Within BLYP, Cu2 Mn1 Pt1 (#139) (remark: doubtful: it includes the strain energy of another functional's geometry) is found to have an E_form of -0.2 eV atom⁻¹.
Within PBEsol, La2AlGaO6 (R-3) is found to have a mean atomic volume of 11 Å3/atom.
Within r2SCAN, O7 Sc2 Ti2 (#12) is found to have a lowest zone-centre optic mode frequency (negative when imaginary) of 103.2 1/cm.
Ge2Sn4Se5Te (P3m1) (-1% biaxial strain in the (11-20) plane) was studied in HSE06, where its theoretical direct gap Eg,dir equals 0.443 eV.
MgBeZnSe3 (P3m1) (+1.2% shear strain between [1-100] and [0001]) was studied in r2SCAN, where its total energy per atom referenced to zero strain equals 0.202 meV per atom and its shearing stress equals 0.243 GPa.
Within HSE06, Pb3 Se4 Sn1 (#166) (biaxial ε∥ = -3%, (0001) plane) is found to have a theoretical energy band gap of 0.0 eV.
In the lab, unstrained YVO4 (tetragonal, I41/amd) shows a refractive index of 2.1 (single crystal, average index). scheelite-type YVO4 (-3% biaxial (100) strain at constant perpendicular cell length) was studied in r2SCAN, where its lowest zone-centre optic mode frequency (negative when imaginary) equals 157.9 1/cm, its ε∞ (isotropic average) equals 4.745 and its long-wavelength refractive index n∞ averaged over polarisation directions equals 2.178.
Within LDA (VWN), La2 O2 Te1 (#164) is found to have an average electron effective mass of 0.69 m0.